First-principles data

| Compound | Space group | Case | Functional | Remark | Result |
|---|---|---|---|---|---|
| Mg3Ga2Se6 | R3 | (10-17) surface | r²SCAN+rVV10 | perhaps lowered by a distortion | surface energy per unit area 0.59 J m⁻² |
| BiNiO3 | P21/c | - | r²SCAN | - | width of the hyperbolic energy window 0.00 eV; C* (CIE L*C*h) 7; CIE 1976 lightness (L*) 60.3; CIE a* 1; b* (yellowness/blueness) 7; fraction of incident solar radiation absorbed by a flat surface 64 % |